crystal  symmetry  system  theory  remark  result
alpha-Al2O3  R-3c, no. 167  complex formed by interstitial oxygen and a substitutional gallium impurity at the aluminum site, charge +1, spin 1/2, about C1 symmetry, nucleus: O with 1 O at 1.32 Å and 1 Al at 1.77 Å, part of the defect and with the most spin  r2SCAN on HSE06 geometries  in a test radical the isotropic part was over 25% off the all-electron value  isotropic ¹⁷O hyperfine coupling a -63.2 MHz; axial ¹⁷O hyperfine coupling b (A∥ = a + 2b) -90.3 MHz
cubic Y2O3  Ia-3  Hf on Y's site next to N on O's site, charge +1, spin 1/2, on the Y site with 6 O at a mean 2.28 Å, about C1 symmetry, nucleus: O with 1 Hf at 2.17 Å and 3 Y at 2.30 to 2.33 Å, 2.77 Å from the atom with the most spin  r2SCAN on HSE06 geometries  in a test radical the isotropic part was over 25% off the all-electron value  isotropic ¹⁷O hyperfine coupling a -11.8 MHz; axial ¹⁷O hyperfine coupling b (A∥ = a + 2b) -7.21 MHz
monoclinic ZrO2  -  complex formed by a substitutional strontium impurity at the zirconium site and a substitutional carbon impurity at the oxygen site, charge +1, spin 1/2, on the O site with 3 Zr at a mean 2.09 Å, about C1 symmetry, nucleus: O with 1 C at 1.44 Å and 4 Zr at 2.24 to 2.71 Å, 1.44 Å from the atom with the most spin  PBEsol on HSE06 geometries  this charge is never the stable one  isotropic ¹⁷O hyperfine coupling a -2.40 MHz; axial ¹⁷O hyperfine coupling b (A∥ = a + 2b) -8.01 MHz; quadrupole coupling eQVzz/h of ¹⁷O -6.07 MHz; net spin on the atom (in its Voronoi cell) 0.061 electrons
ferroelectric orthorhombic HfO2  -  complex formed by a substitutional nitrogen impurity at the oxygen site and a substitutional aluminum impurity at the hafnium site, charge +1, spin 1/2, on the O site with 3 Hf at a mean 2.10 Å, about C1 symmetry, nucleus: O with 3 Hf at 2.03 to 2.13 Å, 2.59 Å from the atom with the most spin  PBEsol on HSE06 geometries  the electron may be partly the host's own  isotropic ¹⁷O hyperfine coupling a -8.68 MHz; axial ¹⁷O hyperfine coupling b (A∥ = a + 2b) -6.73 MHz; quadrupole coupling eQVzz/h of ¹⁷O 1.42 MHz; net spin on the atom (in its Voronoi cell) 0.042 electrons
alpha-quartz SiO2  -  substitutional mercury impurity at the silicon site, charge +1, spin 3/2, about C1 symmetry, nucleus: O with 2 Si at 1.60 to 1.62 Å, 2.54 Å from the atom with the most spin  PBEsol on HSE06 geometries  a lower, rearranged state exists; the ground state is unsure  isotropic ¹⁷O hyperfine coupling a -5.77 MHz; axial ¹⁷O hyperfine coupling b (A∥ = a + 2b) -3.04 MHz; quadrupole coupling eQVzz/h of ¹⁷O -4.72 MHz; net spin on the atom (in its Voronoi cell) 0.059 electrons
wurtzite ZnO  -  complex formed by a substitutional magnesium impurity at the zinc site and a substitutional copper impurity at the zinc site, charge 0, spin 1/2, about C1 symmetry, nucleus: O with 4 Zn at 1.97 to 1.98 Å, 4.94 Å from the atom with the most spin  r2SCAN on HSE06 geometries  in a test radical the isotropic part was over 25% off the all-electron value  isotropic ¹⁷O hyperfine coupling a -2.06 MHz; axial ¹⁷O hyperfine coupling b (A∥ = a + 2b) -1.17 MHz
rutile TiO2  P42/mnm  Mn on Ti's site, charge +1, spin 2, about C1 symmetry, nucleus: O with 1 Mn at 1.89 Å and 2 Ti at 1.92 to 2.05 Å, 1.89 Å from the atom with the most spin, mean of 4 alike  DD-PBE0 on HSE06 geometries  a lower, rearranged state exists  isotropic ¹⁷O hyperfine coupling a -1.06 MHz; axial ¹⁷O hyperfine coupling b (A∥ = a + 2b) 3.07 MHz; quadrupole coupling eQVzz/h of ¹⁷O -3.48 MHz; net spin on the atom (in its Voronoi cell) 0.070 electrons
ordered Hf0.5Zr0.5O2  Pc, no. 7  complex formed by a substitutional strontium impurity at the hafnium site and a substitutional lanthanum impurity at the zirconium site, polar orthorhombic phase, Hf and Zr in alternate (001) planes, charge 0, spin 1/2, about C1 symmetry, nucleus: O with 2 Zr at 2.14 to 2.20 Å, 1 Hf at 2.23 Å and 1 O at 2.26 Å, with the most spin  HSE  the defect's images may have set the spin's place  isotropic ¹⁷O hyperfine coupling a -58.9 MHz; axial ¹⁷O hyperfine coupling b (A∥ = a + 2b) -84.3 MHz; quadrupole coupling eQVzz/h of ¹⁷O -7.66 MHz; field-gradient asymmetry η 0.12; net spin on the atom (in its Voronoi cell) 0.527 electrons; net s spin on the atom (in its PAW sphere) 0.011 electrons
rutile SnO2  -  substitutional indium impurity at the tin site, charge 0, spin 1/2, about Cs symmetry, nucleus: O with 2 Sn at 2.15 to 2.17 Å and 1 In at 2.29 Å, with the most spin  r2SCAN on HSE06 geometries  in a test radical the isotropic part was over 25% off the all-electron value  isotropic ¹⁷O hyperfine coupling a -72.0 MHz; axial ¹⁷O hyperfine coupling b (A∥ = a + 2b) -92.5 MHz
MgO  Fm-3m  N on O's site next to Na on Mg's site, charge +1, spin 1/2, about Cs symmetry, nucleus: O with 1 N at 1.46 Å and 4 Mg at 2.01 to 2.26 Å, 1.46 Å from the atom with the most spin  PBEsol on HSE06 geometries  this charge is never the stable one  isotropic ¹⁷O hyperfine coupling a -4.68 MHz; axial ¹⁷O hyperfine coupling b (A∥ = a + 2b) -21.5 MHz; quadrupole coupling eQVzz/h of ¹⁷O -12.5 MHz; net spin on the atom (in its Voronoi cell) 0.118 electrons
hexagonal La2O3  P-3m1, no. 164  substitutional silicon impurity at the lanthanum site, charge 0, spin 1/2, about Cs symmetry, nucleus: O with 4 La at 2.33 to 2.44 Å, 2.44 Å from the atom with the most spin, mean of 2 alike  HSE  this charge is never the stable one; probably depends on the cell's size  isotropic ¹⁷O hyperfine coupling a -2.52 MHz; axial ¹⁷O hyperfine coupling b (A∥ = a + 2b) -4.22 MHz; quadrupole coupling eQVzz/h of ¹⁷O 1.01 MHz; field-gradient asymmetry η 0.83; net spin on the atom (in its Voronoi cell) 0.080 electrons; net p spin on the atom (in its PAW sphere) 0.016 electrons
HfSiO4  I41/amd  Sc on Hf's site, charge +1, spin 1, about C1 symmetry, nucleus: O with 1 Si at 1.67 Å, 1 Hf at 2.15 Å and 1 Sc at 2.77 Å, 2.87 Å from the atom with the most spin  DD-PBE0 on HSE06 geometries  a lower, rearranged state exists  isotropic ¹⁷O hyperfine coupling a -26.4 MHz; axial ¹⁷O hyperfine coupling b (A∥ = a + 2b) -52.1 MHz; quadrupole coupling eQVzz/h of ¹⁷O -11.4 MHz; net spin on the atom (in its Voronoi cell) 0.666 electrons